DFT results

crystal & symmetry & system & theory & remark & result \\
\hline
Cs$_2$MgBrClI$_2$ & #71 & - & PET-MAD-S 1.6+D3(BJ) (machine-learned potential) & without LO-TO splitting & highest Γ-point phonon frequency 203 cm^-1 \\
Ba$_2$InPO$_6$ & #225 & - & PET-OMat-S (machine-learned potential) & - & lowest Γ-point phonon frequency excluding acoustic modes (imaginary reported as negative) 132.9 cm^-1 \\
Mg$_2$AsP$_7$ & #1 & - & SOGGA11-X & - & computed band-gap energy 2.61 eV \\
NbW2 & C2/m & - & DFT-r2SCAN & - & lowest Γ-point phonon frequency excluding acoustic modes (imaginary reported as negative) 153.4 cm^-1 \\
HgMgSe$_2$ & #26 & (001) biaxial strain, ε = +1.2% & DFT-r2SCAN & - & E(ε) − E(0) 2.030 meV/atom; mean in-plane stress σ$_∥$ (positive = tensile) 0.962 GPa \\
Ta5Ru3 & P4/mmm & - & HSEsol & doubtful: the average over energy may be far from the value at the Fermi level itself, and can even change the other way & density of states N(E) averaged over approximately E$_F$ ± 0.2 eV 0.785 states/eV per atom \\
MgRuCoSi & #216 & - & DFT-PBEsol & - & compression modulus 196 GPa \\
K2LiIrH6 & P-3m1 & - & DFT-HSE06 & - & computed band-gap energy 4.61 eV \\